{"compound": "Sc2InN3", "space_group": "P-3m1", "system": "at 3 GPa", "method": "revPBE", "directionally averaged hole effective mass (harmonic mean) [m_0]": 0.423}
{"compound": "lanthanum bismuth aluminum oxide (LaBiAl2O6)", "space_group": "No. 164", "method": "DFT (r2SCAN)", "directionally averaged hole effective mass (harmonic mean) [m_0]": 1.999}
{"compound": "alpha-NaS", "space_group": "No. 189", "system": "+3% [11-20] uniaxial strain", "method": "DFT (LDA)", "directionally averaged hole effective mass (harmonic mean) [m_0]": 0.970}
{"compound": "indium gallium aluminum nitride (In2GaAl3N6)", "space_group": "No. 8", "system": "+1.5% isotropic strain within the (001) plane", "method": "DFT-PBE", "remark": "doubtful", "directionally averaged hole effective mass (harmonic mean) [m_0]": 0.569}
{"compound": "cadmium tin oxide (CdSnO2)", "space_group": "No. 99", "method": "mBJ", "directionally averaged hole effective mass (harmonic mean) [m_0]": 0.885}
{"compound": "lead aluminum zirconium oxide (PbAl2ZrO6)", "space_group": "No. 123", "method": "DFT-PBEsol", "remark": "doubtful", "directionally averaged hole effective mass (harmonic mean) [m_0]": 0.456}
{"compound": "InGaO3", "space_group": "Cm", "system": "+2.25% shear strain between [010] and [100]", "method": "DFT-PBE", "remark": "doubtful", "directionally averaged hole effective mass (harmonic mean) [m_0]": 2.671}
{"compound": "Ge5HfN8", "space_group": "No. 6", "method": "DFT-PBEsol", "remark": "doubtful", "directionally averaged hole effective mass (harmonic mean) [m_0]": 1.649}
{"compound": "magnesium gallium aluminum oxide (MgGaAlO4)", "space_group": "No. 74", "method": "DFT-PBEsol", "directionally averaged hole effective mass (harmonic mean) [m_0]": 1.633}
{"compound": "silver tantalum niobium oxide (Ag2TaNbO6)", "space_group": "No. 146", "method": "DFT-PBEsol", "directionally averaged hole effective mass (harmonic mean) [m_0]": 1.627}
{"compound": "GaAl2InP3Sb", "space_group": "No. 1", "system": "in the InAl2GaAs3Sb lattice", "method": "DFT (r2SCAN)", "directionally averaged hole effective mass (harmonic mean) [m_0]": 0.217}
{"compound": "ScTaO4", "space_group": "Cmc21", "method": "DFT-PBE", "remark": "doubtful", "directionally averaged hole effective mass (harmonic mean) [m_0]": 1.465}
{"compound": "B2PN", "system": "sheet, +1.6% uniaxial strain along a shortest lattice vector", "method": "LAK", "directionally averaged hole effective mass (harmonic mean) [m_0]": 0.306}
{"compound": "calcium phosphide (Ca3P2)", "space_group": "No. 164", "system": "+2% [11-20] uniaxial strain, lateral dimensions fixed", "method": "DFT-PBEsol", "directionally averaged hole effective mass (harmonic mean) [m_0]": 0.406, "strain energy per atom [meV atom⁻¹]": 2.514, "applied uniaxial stress (σ > 0 for tension) [GPa]": 1.671}
{"compound": "PdBr2", "space_group": "C2/c", "system": "+1.2% shear strain between [001] and [010]", "method": "GLLB-SC", "directionally averaged hole effective mass (harmonic mean) [m_0]": 1.691}
{"compound": "MgGeZnO3", "space_group": "No. 156", "method": "DFT-PBEsol", "directionally averaged hole effective mass (harmonic mean) [m_0]": 1.780}
{"compound": "scandium gallium aluminum nitride (ScGaAl6N8)", "space_group": "No. 12", "system": "(100) biaxial strain, ε∥ = +1.5%, ε⊥ = 0", "method": "DFT-PBEsol", "directionally averaged hole effective mass (harmonic mean) [m_0]": 0.514, "strain energy per atom [meV atom⁻¹]": 6.576, "average in-plane stress (tensile positive) [GPa]": 7.842}
{"compound": "alpha-Si3N4", "space_group": "P31c", "system": "-1% uniaxial strain along [0001]", "method": "GFN1-xTB (tight binding)", "remark": "doubtful", "directionally averaged hole effective mass (harmonic mean) [m_0]": 2.605}
{"compound": "BiSbSe3", "space_group": "No. 8", "method": "PBE+D3(BJ)", "remark": "doubtful: the gap is so narrow that the bands may be inverted", "directionally averaged hole effective mass (harmonic mean) [m_0]": 0.377}
{"compound": "potassium scandium titanium oxide (KScTi2O6)", "space_group": "No. 38", "method": "DFT-PBEsol", "directionally averaged hole effective mass (harmonic mean) [m_0]": 1.595}
{"compound": "hafnium zirconium sulfide (Hf3ZrS8)", "space_group": "No. 12", "system": "+3% [001] uniaxial strain, lateral dimensions fixed", "method": "rev-vdW-DF2", "directionally averaged hole effective mass (harmonic mean) [m_0]": 0.693, "strain energy per atom [meV atom⁻¹]": 8.847, "applied uniaxial stress (σ > 0 for tension) [GPa]": 4.260}
{"compound": "Sn2Ge5Si5", "space_group": "P1", "method": "DFT (r2SCAN)", "remark": "doubtful: the gap is so narrow that the bands may be inverted", "directionally averaged hole effective mass (harmonic mean) [m_0]": 0.113}
{"compound": "rutile SnO2", "space_group": "P42/mnm", "system": "+1.6% biaxial strain in the (001) plane", "method": "PBE+D3(BJ)", "directionally averaged hole effective mass (harmonic mean) [m_0]": 1.476, "strain energy per atom [meV atom⁻¹]": 4.947, "average in-plane stress (tensile positive) [GPa]": 4.199}
{"compound": "HfY2GeO7", "space_group": "No. 8", "system": "at 10 GPa", "method": "DFT-PBE", "directionally averaged hole effective mass (harmonic mean) [m_0]": 6.098}
{"compound": "copper indium tin phosphide (CuInSn2P4)", "space_group": "No. 82", "method": "PBE+rVV10L", "remark": "doubtful: the gap is so narrow that the bands may be inverted", "directionally averaged hole effective mass (harmonic mean) [m_0]": 0.067}
{"compound": "GeSiO4", "space_group": "No. 4", "system": "-1.5% [100] uniaxial strain", "method": "DFT-PBEsol", "remark": "doubtful", "directionally averaged hole effective mass (harmonic mean) [m_0]": 2.721}
{"compound": "BiSbS3", "space_group": "No. 5", "system": "+1% isotropic strain within the (001) plane", "method": "r2SCAN+D4", "directionally averaged hole effective mass (harmonic mean) [m_0]": 0.870, "strain energy per atom [meV atom⁻¹]": 0.563, "average in-plane stress (tensile positive) [GPa]": 0.376}
{"compound": "Li2AsBiO6", "space_group": "R3", "method": "mBJ", "remark": "doubtful", "directionally averaged hole effective mass (harmonic mean) [m_0]": 3.229}
{"compound": "WMo3S8", "space_group": "Pmm2", "system": "+1.6% biaxial strain in the (001) plane", "method": "GFN1-xTB (tight binding)", "remark": "doubtful: it relaxed to a cell whose proportions differ from the given one's by over 8%", "directionally averaged hole effective mass (harmonic mean) [m_0]": 1.049, "strain energy per atom [meV atom⁻¹]": 3.325, "average in-plane stress (tensile positive) [GPa]": 1.808}
{"compound": "scandium indium gallium oxide (Sc2InGaO6)", "space_group": "No. 164", "system": "+0.8% isotropic strain within the (0001) plane", "method": "DFT-PBEsol", "directionally averaged hole effective mass (harmonic mean) [m_0]": 0.663, "strain energy per atom [meV atom⁻¹]": 1.871, "average in-plane stress (tensile positive) [GPa]": 3.168}
{"compound": "2H-SiC", "space_group": "P63mc", "method": "DFT-PBE", "directionally averaged hole effective mass (harmonic mean) [m_0]": 0.724, "experimental value": "SiC (6H, P63mc): hole mass 1 m_e (p-type, Hall measurements)"}
{"compound": "aluminum bismuth iron oxide (AlBiFe2O6)", "space_group": "No. 146", "system": "+1.5% [0001] uniaxial strain", "method": "DFT-PBEsol", "directionally averaged hole effective mass (harmonic mean) [m_0]": 1.761, "max. atomic spin moment ms [μB]": 3.649, "strain energy per atom [meV atom⁻¹]": 1.026, "applied uniaxial stress (σ > 0 for tension) [GPa]": 2.220}